When Li8BC7 (space group C2/m) (far pair) is calculated with LDA (remark: doubtful: it includes the strain energy of another functional's geometry), the interaction energy of the pair (negative for attraction) is -0.013 eV.
When Co7Zr4Si6 (space group Im-3m) is calculated with PET-OMat-S (machine-learned potential), the bulk modulus is 176 GPa.
When a Cl atom occupying a S lattice site (next to 3 Zr) in PtZrS2Se2 (space group P3m1) (1 in 8) is calculated with rev-vdW-DF2, the density of states within about 0.4 eV of the Fermi level is 0.210 states/eV per atom.
When a (010)-oriented surface of ordered Bi2S1.5Te1.5 (space group Cm) (4.2 Å film) is calculated with RPBE+D3, the electron affinity is 3.27 eV.